Simulation summary

According to r2SCAN+rVV10, Cs2RbBi2Ta3O12 (C2/m) has a magnetic moment of 0.00 Bohr magnetons per atom. At the PBE0 level, Lu8YAl7O24 (P-1) (spin-restricted) shows an enthalpy of formation of -3.42 eV per atom. According to DFT (r2SCAN), HfAlSi (Cmcm) has a V/N of 16.9 Å³/atom. According to r2SCANh, K6LaIrTa6O21 (R-3) has a magnetic moment of 0.00 Bohr magnetons per atom. At the DFT (r2SCAN) level, a neutral vacancy on the carbon sublattice in W2C (Pbcn) shows a change in net magnetic moment per vacancy of 0.00 μB. According to DFT-PBEsol, the (10-12) face of Hf3TaWSi3N (P-31m) has a work function of 3.76 eV. According to r2SCAN+rVV10, the (0001) surface of Li2TlMgSbSe4 (R3m) has a surface formation energy of 0.30 J m⁻². According to DFT (r2SCAN), Sc2Zr2Mn3Ni3Ru2 (P-6m2) has a magnetic moment of 0.00 Bohr magnetons per atom. At the RPBE level, the (13-1) face of Ag2Ni2AsO6 (C2/m) (remark: relaxed again to a volume 8% larger than its try's) shows a RPBE adsorption energy of H of -1.07 eV, a RPBE adsorption energy of Cl of -0.05 eV and a DFT-RPBE ΔΔE_ads(H − Cl) of -1.02 eV. According to DFT (r2SCAN), MnRh5Al2 (P4/mmm) (elements: metals) has a ΔE for the lowest-energy site swap of two unlike atoms of -0.42 eV. According to r2SCAN+rVV10, KInTe2 (P-4m2) has a magnetic moment of 0.00 Bohr magnetons per atom. At the DFT (r2SCAN) level, Ni2BeSi (Fm-3m) shows a magnetic moment of 0.00 Bohr magnetons per atom. At the r2SCAN+rVV10 level, GeSi15C16 (P3m1) shows a V/N of 10.4 Å³/atom. According to r2SCAN+rVV10, the (010) face of orthorhombic AgInS2 has an ionization energy of 6.03 eV. According to DFT (r2SCAN), LiMgSbO4 (P4122) has an enthalpy of formation of -2.17 eV per atom. According to DFT (r2SCAN), the (100) face of TlBiS2 (C2/m) has a surface formation energy of 0.10 J m⁻².